Simulation summary

Calculations on Hf2Rh5P (No. 55) with hybrid DFT (HSE06) yield a bandgap calculated with spin–orbit coupling (SOC) of 0.00 eV. Calculations on LaCmPo6 (Amm2) with r2SCAN+rVV10 yield a bandgap calculated with spin–orbit coupling (SOC) of 0.00 eV. With DFT (r2SCAN), we obtain for W2MnRh9 (No. 123) a bandgap calculated with spin–orbit coupling (SOC) of 0.00 eV. With r2SCAN+rVV10, we obtain for Ag3Pd3Te8 (No. 166) a bandgap calculated with spin–orbit coupling (SOC) of 0.00 eV. Calculations on Sc2PtGa (No. 11) with DFT (r2SCAN) yield a bandgap calculated with spin–orbit coupling (SOC) of 0.00 eV. Calculations on Ba4CrPa3O12 (No. 229) with DFT (r2SCAN) yield a bandgap calculated with spin–orbit coupling (SOC) of 0.00 eV. With DFT (r2SCAN), we obtain for Sc2Mg2Au3Zn (P-4m2) a bandgap calculated with spin–orbit coupling (SOC) of 0.00 eV. With r2SCAN+rVV10, we obtain for BaRhIrSb2 (No. 119) a bandgap calculated with spin–orbit coupling (SOC) of 0.00 eV.